Computed values

## ordered Cs0.5Rb0.5O [C222_1]
GAM results
remark: doubtful: it includes the strain energy of another functional's geometry
energy of mixing from CsO and RbO in the Cmce structure: 6.368 meV/atom